HSE06 on r²SCAN geometries run on InGaZnO4 with an amorphous structure, O atom (bonded to 2 In and 1 Zn; 3.68 Å from the defect) at an O vacancy (charge 0; the missing O was bonded to 3 In; nearest metals In at 1.7 Å, In at 1.8 Å, In at 2.1 Å, Zn at 3.1 Å and In at 3.2 Å) (remark: such values missed their lab check; a learned potential made the glass) finished: ¹⁷O QCC (C_Q) = 3.72 MHz